Task: estimate the PBEsol result for the neutral Ni vacancy (VNi) (site 1 of 2) in Ni2CuAl3 [P2_1/m, #11] (24-atom cell, μ_i = μ_i(pure element)).
Answer: defect formation energy 1.35 eV

Q: What does LDA give for the (100) surface of Y3Sc7 [C2/m] (8.3 Å film)?
A: The work function is 3.22 eV.

Q: What does v2-sregTM give for LaPtBi(11-20) [P6_3mc, #186] (thickness t = 9.4 Å)?
A: The ionization potential is 3.95 eV.

Q: What does LDA give for a Sr-for-Ba substitution (SrBa) (9-fold site) in BaSi2-type BaGe2 (1 of 16 replaced) (remark: doubtful: it includes the strain energy of another functional's geometry)?
A: The substitution energy is 0.08 eV.